Crystal & Space group & Functional & Remark & Formation enthalpy [eV/atom] \\
\hline
O1 P1 Ti1 Y1 & P4/nmm, tetragonal & rSCAN & - & -2.36 \\
O8 Zn2 Zr3 & C2/m, monoclinic & GGA-PBEsol & - & -2.70 \\
SrMg2CuGa & I4mm & SOGGA11 & - & -0.26 \\
Br6 Pt1 Se2 & P$\bar{1}$, triclinic & PET-OMat-S+D3(BJ) (machine-learned potential) & - & -0.42 \\
Zr3PtAl3Si2 & P-62m & HSE & - & -0.89 \\
ordered Ti$_{0.5}$Zr$_{0.5}$SnBi & P4mm, tetragonal & vdW-DF3-opt1 & doubtful: it includes the strain energy of another functional's geometry & -0.29 \\
Pd2Sn3 & P-3m1 & SG4 & - & -0.42 \\
C1 N4 Ru4 Ta1 & P3m1, trigonal & rSCAN & doubtful: it includes the strain energy of another functional's geometry & 0.28 \\